compound; space group; case; functional; remark; result
TmCu2Ge2; I4/mmm; wavelength: 710, thickness: 10; r2SCAN, for the best-conducting or the mean polarisation; above a zero of ε1 at 0.82 eV that is too damped to count; lowest plasmon energy for the most conductive or the average polarisation 16.57 eV
3R-AgAlO2; -; -; DFT-r2SCAN; -; "lattice thermal conductivity κ_a at 300 K from r2SCAN BTE calculations 46.29 W/m·K; lattice thermal conductivity along the b axis at 300 K (BTE, r2SCAN) 46.29 W/m·K; lattice contribution to the c-axis thermal conductivity at 300 K from Boltzmann transport theory at the r2SCAN level 37.76 W/m·K; phonon mean-free-path at a normalised accumulated thermal conductivity of 0.5 at 300 K (Peierls–Boltzmann equation, r²SCAN) 48.3 nm; isotopically pure average lattice thermal conductivity at 300 K (r2SCAN, BTE) 43.94 W/m·K; four-phonon (4ph) share of scattering among the phonons responsible for heat transport at 300 K from the Peierls–Boltzmann equation in r2SCAN 12.3 %"